Formula	Space group	Case	Method	Remark	Result
(010) ordered Rb0.5K0.5PtO2 surface	Amm2, #38	7.1 Å film	r²SCAN	-	average distance from each atom to its closest neighbor 2.148 Å; slab thickness d between the centres of the outermost atoms 4.562 Å; minimum interatomic distance 1.958 Å
(101) ordered CoGa0.8Al0.2 surface	P4/mmm, #123	11.1 Å film	GGA-PBEsol	doubtful	magnetic moment 0.17 μ_B/atom
CsC	Pnma	(010) surface, 9.8 Å film	r2SCAN+SOC	doubtful: it includes the strain energy of another functional's geometry	surface formation energy 0.22 J/m²
RbCrSe2	P-3m1	-	HSE06	-	maximum spin magnetic moment on a single atom 3.209 Bohr magnetons
(010) Au2NiLa2 surface	C2/m, #12	4.0 Å film	AM05	-	density of electronic states g(E) within roughly 0.2 eV on either side of the Fermi level 0.729 states/eV per atom
FrNaH2	P4/nmm	(100) surface, 18.0 Å film	HISS	-	E_vac − E_VBM 4.48 eV
(11-20) Bi2ScCa surface	R-3m, #166	12.7 Å film	N12	-	density of electronic states g(E) within roughly 0.2 eV on either side of the Fermi level 0.515 states/eV per atom
pentlandite Co8FeS8	-	-	r²SCAN	-	density of electronic states g(E) within roughly 0.4 eV on either side of the Fermi level 0.460 states/eV per atom
HfSe3	P21/m	B substituting for Se (site 3 of 3), 1 in 24	r2SCAN+D3(BJ)	-	length of lattice vector a 5.313 Å; cell length b 3.705 Å; unit cell dimension c 9.364 Å; doped-site bond distance d_avg, averaged over the 4 nearest neighbours 2.288 Å; relative variation of the volume per atom -3.149 %
(110) La2Sr surface	I4/mmm, #139	10.6 Å film	GGA-PBEsol	-	electron work function 2.70 eV
(010) ordered Hg0.6Zn0.4Se0.4Te0.6 surface	Cm, #8	4.3 Å film	HSE06	-	calculated smallest direct gap 2.401 eV
(110) MnCrVTi surface	P4mm, #99	10.2 Å film	HSE12s	doubtful: a missing or small moment may come from starting with too little spin, or none	density of electronic states g(E) within roughly 0.2 eV on either side of the Fermi level 0.731 states/eV per atom
Al2ZnCuY	I4mm, #107	neutral zinc vacancy (V_Zn), 25-atom cell	r²SCAN	doubtful: the average over energy may be far from the value at the Fermi level itself, and can even change the other way	density of electronic states g(E) within roughly 0.4 eV on either side of the Fermi level 0.421 states/eV per atom
PtCa2SrBa	P2/m, #10	-	vdW-DF-C09	-	density of electronic states g(E) within roughly 0.4 eV on either side of the Fermi level 0.703 states/eV per atom
ReBe2	-	(10-10) thin film, about 11 Å thick	GGA-PBEsol	-	length of lattice vector a 4.345 Å; cell length b 7.091 Å; average distance from each atom to its closest neighbor 2.252 Å; thickness d from the bottommost to the topmost atom 10.17 Å
NiPdCo2	P-6m2, #187	-	GGA-PBEsol	-	magnetic moment 1.08 μ_B/atom
SrCaZr2O6	Pmn21	-	MS0	-	electron effective mass m* 0.83 mₑ
YbHg	Pm-3m	(110) surface, 15.6 Å film	PET-OMat-S (machine-learned potential)	-	surface formation energy 0.84 J/m²
Mo2Co3RhCu2	C222	-	SevenNet-l3i5 (machine-learned potential)	-	transverse wave speed c_T in a polycrystalline solid 2.460 km s⁻¹; Debye temperature derived from elastic moduli 356.2 K
Ta3W2Mo2	P-1	(010) surface, 6.0 Å film	PET-MAD-S 1.6 (machine-learned potential)	doubtful: a label or description may not fit the structure that was computed	surface formation energy 3.50 J/m²
CoIr2Mn	P4/mmm, #123	vanadium-for-manganese substitution, 1 in 8	r²SCAN	doubtful: the cells may be in different spin or electronic states, so their differences needn't come from the stated change	density of electronic states g(E) within roughly 0.4 eV on either side of the Fermi level 0.882 states/eV per atom; spin polarization ratio near the Fermi energy 20.68 %; total magnetic moment per cell 23.69 Bohr magnetons
ScWF6	Fm-3m	Ta substituting for W, 1 in 4	r²SCAN	doubtful: a missing or small moment may come from starting with too little spin, or none	ΔE_sub -3.49 eV
Ag4Au4Pd	I4/mmm, #139	-	HSE06	doubtful: it includes the strain energy of another functional's geometry	formation energy per atom -0.10 eV per atom
PdCoGe4	R-3m, #166	-	SCAN+rVV10	-	density of electronic states g(E) within roughly 0.4 eV on either side of the Fermi level 0.367 states/eV per atom